D022 titanium trialuminide (r2SCAN-relaxed structure) was studied in PBEsol + Boltzmann transport with a constant mean free path (remark: the same calculation in r2SCAN missed its lab check), where its apparent carrier density from the size of the mean Hall coefficient at 295 K equals 2.82 ×10²² cm⁻³ and its Hall mobility at 295 K per nm of mean free path equals 1.54 cm²/(V s).
Within r2SCAN with spin–orbit coupling + Boltzmann transport with a constant mean free path, Ba3Pt4Al4 (space group Cmcm) (geometry optimized at the r²SCAN level, axis convention b < a < c) (remark: the same calculation in r2SCAN missed its lab check) is found to have an apparent carrier density from the size of the mean Hall coefficient at 295 K of 1.90 ×10²² cm⁻³ and a Hall mobility at 295 K per nm of mean free path of 0.908 cm²/(V s).
Within r2SCAN with spin–orbit coupling + Boltzmann transport with a constant mean free path, Zr5Pb3Sn (space group P63/mcm) (r2SCAN structure) (remark: the same calculation in r2SCAN missed its lab check; so anisotropic that a polycrystal's value can lie far from the mean) is found to have an apparent carrier density from the size of the mean Hall coefficient at 295 K of 2.27 ×10²² cm⁻³ and a Hall mobility at 295 K per nm of mean free path of 1.09 cm²/(V s).
L12 YPd3 (space group Pm-3m) (r2SCAN structure) was studied in LAK + Boltzmann transport with a constant mean free path (remark: the same calculation in r2SCAN missed its lab check), where its apparent carrier density from the size of the mean Hall coefficient at 295 K equals 4.69 ×10²² cm⁻³ and its Hall mobility at 295 K per nm of mean free path equals 0.798 cm²/(V s).
LuB2C (space group Pbam) (structure optimized with r2SCAN, axes chosen so that b > a > c) was studied in PBEsol + Boltzmann transport with a constant mean free path (remark: the same calculation in r2SCAN missed its lab check; so anisotropic that a polycrystal's value can lie far from the mean), where its apparent carrier density from the size of the mean Hall coefficient at 295 K equals 3.41 ×10²² cm⁻³ and its Hall mobility at 295 K per nm of mean free path equals 1.01 cm²/(V s).
Within HSE06 + Boltzmann transport with a constant mean free path, caesium (Cs) (space group Im-3m) (r2SCAN-relaxed structure) (remark: the same calculation in r2SCAN missed its lab check) is found to have an apparent carrier density from the size of the mean Hall coefficient at 295 K of 0.816 ×10²² cm⁻³ and a Hall mobility at 295 K per nm of mean free path of 2.44 cm²/(V s).
Lu6Ni2Ga (space group Immm) (r2SCAN structure, axes a < b < c) was studied in PBEsol + Boltzmann transport with a constant mean free path (remark: the same calculation in r2SCAN missed its lab check), where its apparent carrier density from the size of the mean Hall coefficient at 295 K equals 2.06 ×10²² cm⁻³ and its Hall mobility at 295 K per nm of mean free path equals 0.991 cm²/(V s).
Within r2SCAN with spin–orbit coupling + Boltzmann transport with a constant mean free path, Na2CdSn (space group P63/mmc) (r2SCAN structure) (remark: the same calculation in r2SCAN missed its lab check; its Fermi surface is small, so slight doping could change this greatly; so anisotropic that a polycrystal's value can lie far from the mean) is found to have an apparent carrier density from the size of the mean Hall coefficient at 295 K of 0.0617 ×10²² cm⁻³ and a Hall mobility at 295 K per nm of mean free path of 4.47 cm²/(V s).
CaSn (space group Cmcm) (structure optimized with r2SCAN, axes chosen so that b > a > c) was studied in HSE06 + Boltzmann transport with a constant mean free path (remark: the same calculation in r2SCAN missed its lab check), where its apparent carrier density from the size of the mean Hall coefficient at 295 K equals 0.829 ×10²² cm⁻³ and its Hall mobility at 295 K per nm of mean free path equals 2.30 cm²/(V s).
LuPtGe (space group Pnma) (geometry optimized at the r²SCAN level, axis convention b < a < c) was studied in PBEsol + Boltzmann transport with a constant mean free path (remark: the same calculation in r2SCAN missed its lab check; so anisotropic that a polycrystal's value can lie far from the mean), where its apparent carrier density from the size of the mean Hall coefficient at 295 K equals 3.39 ×10²² cm⁻³ and its Hall mobility at 295 K per nm of mean free path equals 1.07 cm²/(V s).
Within PBEsol + Boltzmann transport with a constant mean free path, Pt2Te3 (space group R-3m) (r2SCAN-relaxed structure) (remark: the same calculation in r2SCAN missed its lab check; without dispersion, so weakly bound layers or chains may lie too far apart; so anisotropic that a polycrystal's value can lie far from the mean) is found to have an apparent carrier density from the size of the mean Hall coefficient at 295 K of 1.42 ×10²² cm⁻³ and a Hall mobility at 295 K per nm of mean free path of 1.57 cm²/(V s).
Within PBEsol + Boltzmann transport with a constant mean free path, NaCu4S4 (space group P-3m1) (r2SCAN-relaxed structure) (remark: the same calculation in r2SCAN missed its lab check; so anisotropic that a polycrystal's value can lie far from the mean; numerically unsure, as it hardly conducts in one direction) is found to have an apparent carrier density from the size of the mean Hall coefficient at 295 K of 0.784 ×10²² cm⁻³.
RuAl6 (space group Cmcm) (r2SCAN structure, axes b < a < c) was studied in HSE06 + Boltzmann transport with a constant mean free path (remark: the same calculation in r2SCAN missed its lab check; so anisotropic that a polycrystal's value can lie far from the mean), where its apparent carrier density from the size of the mean Hall coefficient at 295 K equals 2.58 ×10²² cm⁻³ and its Hall mobility at 295 K per nm of mean free path equals 0.967 cm²/(V s).
Within r2SCAN with spin–orbit coupling + Boltzmann transport with a constant mean free path, Pt2Al3 (space group P-3m1) (r2SCAN-relaxed structure) (remark: the same calculation in r2SCAN missed its lab check) is found to have an apparent carrier density from the size of the mean Hall coefficient at 295 K of 1.41 ×10²² cm⁻³ and a Hall mobility at 295 K per nm of mean free path of 2.49 cm²/(V s).
γ-CuTi-type ZrAg (r2SCAN-relaxed structure) was studied in r2SCAN with spin–orbit coupling + Boltzmann transport with a constant mean free path (remark: the same calculation in r2SCAN missed its lab check), where its apparent carrier density from the size of the mean Hall coefficient at 295 K equals 6.56 ×10²² cm⁻³ and its Hall mobility at 295 K per nm of mean free path equals 0.711 cm²/(V s).
LuRh3B2 (space group P6/mmm) (r2SCAN-relaxed structure) was studied in HSE06 + Boltzmann transport with a constant mean free path (remark: the same calculation in r2SCAN missed its lab check; may not be converged; so anisotropic that a polycrystal's value can lie far from the mean), where its apparent carrier density from the size of the mean Hall coefficient at 295 K equals 1.31 ×10²² cm⁻³ and its Hall mobility at 295 K per nm of mean free path equals 3.80 cm²/(V s).
Within HSE06 + Boltzmann transport with a constant mean free path, Lu2AlSi2 (space group Immm) (structure optimized with r2SCAN, axes chosen so that c > b > a) (remark: the same calculation in r2SCAN missed its lab check; so anisotropic that a polycrystal's value can lie far from the mean) is found to have an apparent carrier density from the size of the mean Hall coefficient at 295 K of 1.52 ×10²² cm⁻³ and a Hall mobility at 295 K per nm of mean free path of 2.66 cm²/(V s).
La7Rh3 (space group P63mc) (r2SCAN-relaxed structure) was studied in r2SCAN with spin–orbit coupling + Boltzmann transport with a constant mean free path (remark: the same calculation in r2SCAN missed its lab check), where its apparent carrier density from the size of the mean Hall coefficient at 295 K equals 2.33 ×10²² cm⁻³ and its Hall mobility at 295 K per nm of mean free path equals 0.895 cm²/(V s).
Within PBEsol + Boltzmann transport with a constant mean free path, Zr5CuBi3 (space group P63/mcm) (r2SCAN-relaxed structure) (remark: the same calculation in r2SCAN missed its lab check; so anisotropic that a polycrystal's value can lie far from the mean) is found to have an apparent carrier density from the size of the mean Hall coefficient at 295 K of 4.75 ×10²² cm⁻³ and a Hall mobility at 295 K per nm of mean free path of 0.543 cm²/(V s).
Within PBEsol + Boltzmann transport with a constant mean free path, NbIr3 (space group Pm-3m) (r2SCAN-relaxed structure) (remark: the same calculation in r2SCAN missed its lab check) is found to have an apparent carrier density from the size of the mean Hall coefficient at 295 K of 6.05 ×10²² cm⁻³ and a Hall mobility at 295 K per nm of mean free path of 0.853 cm²/(V s).
TaNiGe (space group Pnma) (geometry optimized at the r²SCAN level, axis convention b < a < c) was studied in HSE06 + Boltzmann transport with a constant mean free path (remark: the same calculation in r2SCAN missed its lab check), where its apparent carrier density from the size of the mean Hall coefficient at 295 K equals 2.29 ×10²² cm⁻³ and its Hall mobility at 295 K per nm of mean free path equals 1.37 cm²/(V s).
Within HSE06 + Boltzmann transport with a constant mean free path, silver subfluoride (Ag2F) (space group P-3m1) (r2SCAN-relaxed structure) (remark: the same calculation in r2SCAN missed its lab check; so anisotropic that a polycrystal's value can lie far from the mean) is found to have an apparent carrier density from the size of the mean Hall coefficient at 295 K of 3.20 ×10²² cm⁻³ and a Hall mobility at 295 K per nm of mean free path of 0.821 cm²/(V s).
La2H5 (space group I41/amd) (r2SCAN-relaxed structure) was studied in HSE06 + Boltzmann transport with a constant mean free path (remark: the same calculation in r2SCAN missed its lab check; the mean Hall coefficient's sign depends on the scattering that is assumed), where its apparent carrier density from the size of the mean Hall coefficient at 295 K equals 2.04 ×10²² cm⁻³ and its Hall mobility at 295 K per nm of mean free path equals 0.677 cm²/(V s).
Within HSE06 + Boltzmann transport with a constant mean free path, La3Ni3Zn (space group Cmcm) (r2SCAN structure, axes a < b < c) (remark: the same calculation in r2SCAN missed its lab check) is found to have an apparent carrier density from the size of the mean Hall coefficient at 295 K of 2.80 ×10²² cm⁻³ and a Hall mobility at 295 K per nm of mean free path of 1.10 cm²/(V s).